According to r2SCAN+rVV10, InAsSe (space group Pbam) has a net spin moment of 0.0 μB per atom. According to r2SCAN+rVV10, ordered Ag2Te0.5S2.5 (space group P-1) has a net spin moment of 0.0 μB per atom. At the DFT-r2SCAN level, monazite-type PbSeO4 shows a net spin moment of 0.0 μB per atom. According to DFT-r2SCAN, keithconnite (Pd20Te7) has a net spin moment of 0.0 μB per atom.